First-principles data

Calculations on YLuCu4O8 (space group I-4) with DFT-r2SCAN yield a mean density of states in a window of roughly ±0.4 eV centred on EF of 0.240 states/eV per atom, a spin polarization P close to the Fermi level of 87.62 % and a largest single-site spin moment (m_max) of 0.322 μ_B.
Calculations on Ag5Al6 (space group Immm) (on the lattice of Ir5Al6) with TM yield a mean density of states in a window of roughly ±0.4 eV centred on EF of 0.235 states/eV per atom.
With optB86b-vdW, we obtain for VSi2C3 (space group Cmc2_1) (ordered, space group Cmc21, 44% unlike pairs) a mean density of states in a window of roughly ±0.4 eV centred on EF of 0.409 states/eV per atom, a spin polarization P close to the Fermi level of 46.09 % and a largest single-site spin moment (m_max) of 0.859 μ_B.
Calculations on Sc6SnTe4S (space group C2/m) with DFT-PBEsol yield a mean density of states in a window of roughly ±0.4 eV centred on EF of 0.530 states/eV per atom, a GH of 37.41 GPa, a modulus of elasticity (Hill average) of 95.54 GPa, an isotropic Poisson ratio (VRH) of 0.277, an aggregate compressional wave velocity VP of 4.668 km s⁻¹ and a polycrystalline shear wave velocity of 2.593 km s⁻¹.
Calculations on NaLaNiCuAs2 (space group P-6m2) ((0001) biaxial strain, ε = +1.6%) with DFT-PBEsol yield a mean density of states in a window of roughly ±0.4 eV centred on EF of 0.563 states/eV per atom, a ΔE vs. the undeformed cell of 6.271 meV/atom and a mean in-plane stress (negative in compression) of 3.010 GPa.
With DFT-PBEsol, we obtain for NbWC2 (space group Pmm2) (+3% [100] uniaxial strain) a mean density of states in a window of roughly ±0.4 eV centred on EF of 0.535 states/eV per atom, a ΔE vs. the undeformed cell of 21.55 meV/atom and an applied uniaxial stress (σ > 0 for tension) of 21.72 GPa.
Calculations on Ti2Si2O7 (space group C2/m) with r2SCAN+SOC yield a mean density of states in a window of roughly ±0.4 eV centred on EF of 0.282 states/eV per atom, a largest single-site spin moment (m_max) of 0.877 μ_B and a maximum absolute local orbital moment of 0.009 μ_B.
Calculations on NbSn2PtS8 (space group P2/m) with LAK yield a mean density of states in a window of roughly ±0.4 eV centred on EF of 0.276 states/eV per atom.
Calculations on Pb2CdSnTe4 (space group I4/mmm) with DFT-PBEsol (remark: doubtful) yield a mean density of states in a window of roughly ±0.4 eV centred on EF of 0.188 states/eV per atom.
Calculations on VSnS3Se (space group Ima2) ((001) biaxial strain, ε = -2%) with DFT-HSE06 yield a mean density of states in a window of roughly ±0.4 eV centred on EF of 0.207 states/eV per atom, a spin polarization P close to the Fermi level of 65.14 % and a largest single-site spin moment (m_max) of 1.158 μ_B.
Calculations on Gd4SnPTe2 (space group Imma) (ordered, space group C2/m, 62% unlike pairs) with DFT-PBEsol (remark: doubtful) yield a mean density of states in a window of roughly ±0.4 eV centred on EF of 1.901 states/eV per atom.
With DFT-r2SCAN, we obtain for HfPt6Ge6 (space group P6/mmm) a mean density of states in a window of roughly ±0.4 eV centred on EF of 0.508 states/eV per atom.
Calculations on Sc3Ag3CrSe8 (space group R-3m) with DFT-r2SCAN yield a mean density of states in a window of roughly ±0.4 eV centred on EF of 0.438 states/eV per atom, a spin polarization P close to the Fermi level of 14.06 % and a largest single-site spin moment (m_max) of 3.032 μ_B.
Calculations on Sc6TeS4 (space group C2/m) with r2SCAN+rVV10 yield a mean density of states in a window of roughly ±0.4 eV centred on EF of 0.563 states/eV per atom.
With DFT-PBEsol, we obtain for Nb2SeS (space group Cm) (+2% biaxial strain in the (001) plane, other dimensions held) a mean density of states in a window of roughly ±0.4 eV centred on EF of 0.670 states/eV per atom, a ΔE vs. the undeformed cell of 15.76 meV/atom and a mean in-plane stress (negative in compression) of 7.805 GPa.
With DFT-r2SCAN, we obtain for CuSn2Sb3 (space group Cm) ((001) biaxial strain, ε = -0.5%) a mean density of states in a window of roughly ±0.4 eV centred on EF of 0.198 states/eV per atom, a ΔE vs. the undeformed cell of 0.596 meV/atom and a mean in-plane stress (negative in compression) of -0.526 GPa.